Computed values

a-In-Ga-Zn-O (In:Ga:Zn = 2:2:1) containing an H_i defect, 168-atom sample no. 8 by r2SCAN + transition-state theory (remark: a learned potential made the glass; not checked against measurements) -> kinetic isotope effect for diffusion, DH/DD, at 100 °C 1.3, kinetic isotope effect for diffusion, DH/DD, at 200 °C 1.2, kinetic isotope effect for diffusion, DH/DD, at 300 °C 1.2, kinetic isotope effect for diffusion, DH/DD, at 400 °C 1.2